DFT results

With r2SCAN, we obtain for SrGeF₆ (strontium hexafluorogermanate) in Pna2₁ a formation energy of -3.31 eV per atom.